Formula	Symmetry	System	Method	Remark	Result	measured
rhombohedral CoNiSi$_{4}$	R$\bar{3}$m, No. 166	under uniaxial strain of +1% in the [1$\bar{1}$00] direction, other dimensions fixed	DFT-PBEsol	-	DOS near E$_{F}$ (about ±0.4 eV) 0.209 states/eV per atom; energy difference ΔE with respect to the unstrained lattice 1.139 meV per atom; tension-positive uniaxial stress 2.977 GPa	-
NaN3	C2/m	at 3 GPa	PBEsol+D3(BJ)	-	electron effective mass 1.05 m₀	-
trigonal InGa$_{2}$N$_{3}$	P3m1, No. 156	biaxial ε$_{∥}$ = +1%, (0001) plane	GFN1-xTB (tight binding)	-	energy difference ΔE with respect to the unstrained lattice 1.538 meV per atom; average in-plane normal stress (+ tensile, − compressive) 1.698 GPa	-
beta-MnSe	-	-	DFT (LDA)	not the ground state	DOS near E$_{F}$ (about ±0.2 eV) 0.822 states/eV per atom; average electron speed at the Fermi level 3.475 10⁵ m/s; spin polarisation in the vicinity of the Fermi level -21.42 %; largest single-site spin moment (m$_{max}$) 3.782 μB	-
tetragonal LaCuOSe	P4/nmm, No. 129	biaxial ε$_{∥}$ = +2%, (001) plane	DFT-PBEsol	-	total (electronic + ionic) dielectric constant 22.6	-
SbP	-	sheet, +1.5% biaxial strain in its plane	revPBE+SOC	doubtful	E$_{vac}$ − E$_{VBM}$ 4.23 eV	-
MoRu11	R32	-	PET-OMAD-S (machine-learned potential)	-	V/N 13.5 Å3/atom	-
orthorhombic CoPtFe$_{2}$	Pmmm, No. 47	-	DFT-PBEsol	-	net spin moment 1.81 μB per atom	-
GeSb2S4	R3m	-0.5% uniaxial strain along [0001]	DFT (LDA)	-	V/N 21.5 Å3/atom	-
rhombohedral ZrBr	R$\bar{3}$m, No. 166	biaxial ε$_{∥}$ = +0.8%, (0001) plane	PBE+D3(BJ)	-	a 3.515 Å; c-axis length 27.89 Å; mass density 5.714 g/cc; mean nearest-neighbour (NN) spacing 2.767 Å; shortest bond length from Zr to its first coordination sphere 2.767 Å; maximum distance from Zr to its first-shell neighbors 3.086 Å	unstrained ZrBr (ZrCl type, R-3m): a = 3.507 Å
NiPd	P-3m1	-0.5% uniaxial strain along [11-20]	EAM (force field)	-	energy difference ΔE with respect to the unstrained lattice 0.154 meV per atom; tension-positive uniaxial stress -0.758 GPa	-
Co2NI	P-4m2	-	PET-MAD-S 1.6 (machine-learned potential)	-	V/N 15.9 Å3/atom	-